DFT results

crystal & symmetry & case & functional & result \\
\hline
Zn3Al & R-3m & - & MACE-MPA-0 (machine-learned potential) & ΔH_f 0.02 eV/atom \\
Hf3S2Se2Te2 & #12 & - & HSE06+D3(BJ) & mean atomic volume 24.9 A^3/atom \\
ordered In0.25Ga0.75P0.75Sb0.25 & #156 & (11-20)-plane biaxial strain: +0.8% & GGA-PBEsol & lowest zone-centre optic mode frequency (negative when imaginary) 41.46 cm⁻¹ \\
CuGePS & #160 & +3.38% shear deformation between [1-100] and [11-20] & GGA-PBEsol & lowest zone-centre optic mode frequency (negative when imaginary) 71.53 cm⁻¹ \\